* wurtzite AlN (P63mc), C on N's site next to a vacancy of Al, charge -1, spin 1/2, about Cs symmetry, nucleus: Al with 3 N at 1.87 to 1.92 Å and 1 C at 1.94 Å, 3.12 Å from the atom with the most spin: HSE06 hybrid DFT (remark: this charge is never the stable one; the isotropic part lacks core polarization) isotropic ²⁷Al hyperfine coupling a 3.63 MHz, axial ²⁷Al hyperfine coupling b (A∥ = a + 2b) -0.47 MHz